DFT results

Ca2AuO2Cl [R-3m]
functional: r2SCAN+rVV10
net magnetic moment μ: 0.0 μB/atom

CaPtBe2 [R-3m]
functional: r2SCAN meta-GGA
net magnetic moment μ: 0.0 μB/atom

CsReH7 [P4/mmm]
functional: r2SCAN meta-GGA
net magnetic moment μ: 0.0 μB/atom

CsLiMnO3 [Cmcm]
functional: r2SCAN+U
net magnetic moment μ: 0.0 μB/atom

K2SrI4 [Imma]
functional: r2SCAN+rVV10
net magnetic moment μ: 0.0 μB/atom

ordered W0.6Mo0.4Cl3 [C2/m]
functional: r2SCAN+U+rVV10
net magnetic moment μ: 0.0 μB/atom

KHf2N3 [I4/mmm]
functional: r2SCAN meta-GGA
net magnetic moment μ: 0.0 μB/atom

Lu7Sc5O18 [P21/c]
functional: HSE06 hybrid DFT
net magnetic moment μ: 0.0 μB/atom

Ti5Ta2B10N2 [R-3m]
functional: r2SCAN meta-GGA
net magnetic moment μ: 0.0 μB/atom

CdB2O4 [C2/c]
functional: r2SCAN meta-GGA
net magnetic moment μ: 0.0 μB/atom

Na3YBr6 [C2/m]
functional: GGA-PBE
net magnetic moment μ: 0.0 μB/atom

BaMn2S3 [Cmcm]
functional: r2SCAN meta-GGA
net magnetic moment μ: 0.0 μB/atom